DFT results

| Crystal | Symmetry | System | Method | Remark | Result |
|---|---|---|---|---|---|
| amorphous HfO2 with 6.7 OH per nm² | - | reaction O-H* + AlCl3 → O-AlCl2* + HCl (first ligand exchange), 1.19 nm² cell | r2SCAN+rVV10 | not checked against measurements; a more strongly bound state lies off this path; one patch of a glass that a learned potential made | adsorption energy prior to reaction, negative for binding -2.78 eV |
| InSb | F-43m | intrinsic stacking fault on (111), under 3% compressive strain along the plane's normal, counting the work against that constant stress | PBEsol on r2SCAN geometries | - | electron potential energy discontinuity at the fault, positive if higher on the cation-face side -0.001 eV |
| the reaction SiCl3N(CH3)2* → N(CH3)2* + SiCl3* on Si-terminated tetragonal MoSi2(112) | - | - | harmonic transition-state theory on rev-vdW-DF2 | this method missed its lab check on barriers; a lower path, on which other bonds change too, may exist; only an estimate, as no saddle converged | log10 kf(200 °C) in s⁻¹ 2.9; log10 kf(300 °C) in s⁻¹ 4.8; log10 kf(400 °C) in s⁻¹ 6.1; log10 of the site-normalized backward rate constant in s⁻¹ at unit coverages, 300 °C -4.4; log10 of the fraction of gas-phase collisions with the surface that lead to reaction at 300 °C -5.8 |
| gas-phase reaction Mo(OiPr)6 → MoH(OiPr)5 + Me2CO | - | - | transition-state theory on r2SCAN-D4//PBE0-D3(BJ) | not checked against measurements | log10 k∞ (s⁻¹) at 200 °C -7.5; log10 k∞ (s⁻¹) at 300 °C -3.9; log10 k∞ (s⁻¹) at 400 °C -1.4 |
| reaction of [Sn(H2O)5]²⁺ with NO3⁻ in water to give [Sn(NO3)(H2O)3]⁺ and 2 H2O | - | ligand, in any protonation state: nitrate | PBE0-D3(BJ)/SMD//B3LYP-D4 with no outer waters | the same calculation in ωB97M-V/SMD missed its lab check; the method's mean absolute error on like measurements is 8.8 log units | lg K for complex formation at 25 °C 3.4 |
| adsorbate-free (111) surface of CoSi2 with Si/Co/Si as its top three atomic layers | - | N atom (bonded to 2 H and N, and to Si of the surface) of intact adsorbed N2H4, surface concentration Γ = 0.91 nm⁻² | PBEsol ΔSCF on r2SCAN+rVV10 geometries | its lab check passed, but had no case like this | binding energy Eb of the nitrogen 1s level with respect to the Fermi energy after calibration to one experimental line 401.45 eV |
| Ru (0001), bare | - | bis(diethylamino)silane adsorbed on a full inhibitor layer of (dimethylamino)trimethylsilane (bound by SiMe3(NMe2) → SiC5H14N* + ½ H2; 1.9 per nm²), less one molecule per cell,, A = 1.57 nm², P = 10 Pa | transition-state theory on r2SCAN+rVV10 | not checked against measurements; the inhibitors move aside, over an unknown barrier; with estimated vibrations | log10 of the fractional coverage of physisorbed or chemisorbed intact molecules in equilibrium with the gas at 250 °C, not counting reactions 0.0 |
| amorphous InGaZnO4 (cooled at 3 K/ps) | - | O atom (neighbours Ga at 1.88 Å (which has 4 O), Ga at 1.94 Å (4 O), Zn at 2.18 Å (4 O), In at 2.31 Å (5 O); 2.68 Å from the defect) at an O vacancy (charge +2; the missing O was bonded to 1 In, 2 Ga and 1 Zn; nearest metals In at 2.2 Å, Zn at 2.4 Å, Ga at 2.5 Å, Ga at 2.8 Å and In at 3.1 Å), 1 eV broadening, energy scale calibrated to ZnO's measured peak | r2SCAN with a full core hole | such values missed their lab check; a learned potential made the glass | leading-edge position of the O K-edge XAS at σ_abs = 0.25 Mb 532.43 eV; center of gravity of the O K-edge absorption from 528 to 548 eV 538.59 eV; location of the 1st of 3 maxima in the O K-edge absorption cross-section 534.5 eV; hν at the 2nd of 3 O K-edge absorption maxima 538.4 eV; E_peak (O K-edge absorption, peak 3 of 3) 543.2 eV |
| reaction BF(OH)2(g) + e⁻ → BF(OH)⁺(g) + OH(g) + 2e⁻ | - | - | CCSD(T)//ωB97X-D3(BJ) | not checked against measurements | 0 K thermochemical threshold energy 13.98 eV |
| HfO2 in the centrosymmetric orthorhombic Pbcn structure with yttrium and cerium substituting for 6.25% and 3.12% of the cations, respectively, and charge-balancing vacancies at 1.56% of the oxygen positions | - | relaxed lattice parameters and positions (zero stress), one Hf29Y2CeO63 SQS, no configurational averaging | PBEsol | not checked against measurements | energy relative to the polar o-phase (Pca2_1) 88.6 meV per formula unit |
| polar orthorhombic ZrO2 whose cation sites are 3.12% Al and 3.12% Sc, with 1.56% of the O sites vacant to compensate | - | relaxed lattice parameters and positions (zero stress), one Zr30AlScO63 SQS, no configurational averaging | r2SCAN+rVV10 | - | effective coordination number (ECN) of Al 4.2; average bond length of Al 1.863 Å; effective coordination number (ECN) of Zr 6.6; average bond length of Zr 2.141 Å; effective coordination number (ECN) of Sc 6.5; average bond length of Sc 2.141 Å |
| gas-phase dissociative ionization e⁻ + CuCl(NMe3) → Cu(NMe3)⁺ + Cl + 2 e⁻ | - | - | ωB97M-V//ωB97X-D3(BJ) | not checked against measurements | 0 K thermochemical threshold energy 10.50 eV |
| gas-phase dissociative electron attachment e⁻ + MoCp(OH)2 → MoCp(OH) + OH⁻ | - | - | r2SCAN-D4//ωB97X-D3(BJ) | not checked against measurements; a ground state's spin is unsure | 0 K thermochemical threshold energy 2.11 eV |
| amorphous Hf2Si2O5N2 | - | reaction Si-N + H2O → Si-OH + H-N of one molecule with one Si-N bond, at one 1.7 Å bond picked as typical, with the attacked Si bonded to 2 O and 2 N, and the leaving N to 3 Si at angles of 122° and 123° to the bond | transition-state theory on r2SCAN+rVV10 | not checked against measurements; a learned potential made the glass; other bonds change too; the highest of 2 saddles; includes the molecule's move from another atom, where it may react more easily; rough, as the saddle's unstable mode wasn't resolved; the attacked bond doesn't fully break; a higher saddle may lie on the way; no tunnelling or back reaction | log10 of the frequency factor in s⁻¹ at 25 °C, zero-point term included 12.9; log10 of the frequency factor in s⁻¹ at 400 °C, zero-point term included 12.8; log10 of the frequency factor in s⁻¹ at 900 °C, zero-point term included 12.8 |
| 4H-carborundum | - | carbon interstitial (C_i), 4H polytype, charge 0, spin 1, about Cs symmetry, nucleus: Si with 4 C at 1.78 to 1.88 Å, 2.56 Å from the atom with the most spin | DD-PBE0 on HSE06 geometries | the isotropic part lacks core polarization | isotropic ²⁹Si hyperfine parameter A_iso -47.5 MHz; anisotropic ²⁹Si hyperfine constant b (A∥ = a + 2b) -3.47 MHz |
| P_S + V_S (same atomic plane) in a free-standing 2H-MoS2 ML | - | - | rev-vdW-DF2 | - | q at EF = E_VBM + Eg/2 -1 e |